Calculated properties

| compound | space group | case | functional | remark | Ta impurity formation energy in the Ru-rich limit, referenced to bulk Ta [eV] | Ta impurity formation energy in the Al-rich limit, referenced to bulk Ta [eV] |
|---|---|---|---|---|---|---|
| intermetallic Ru2Al3 | I4/mmm, no. 139 | Ta substitutional on Ru (TaRu), rich limits set by the pure elements or spontaneous vacancies, ignoring other compounds | r²SCAN | not checked against measurements | 1.83 | -0.09 |